Calculated properties

Crystal  Space group  Functional  Remark  Result
ZrVI6  P-31m  DFT-LDA  not the ground state  E_form -1.14 eV/atom
TaRhNiMn  I-4m2  GGA-PBEsol  -  density of states within about 0.4 eV of the Fermi energy 0.833 states/eV per atom; highest spin magnetic moment among all atomic sites 2.406 μ_B
GaBr₂I  #194  PET-OMat-S (machine-learned potential)  -  cell volume per atom 42.6 Å3/atom
intermetallic Nb₆Cd₃Ag  #38  DFT-LDA  doubtful: it includes the strain energy of another functional's geometry  E_form 0.10 eV/atom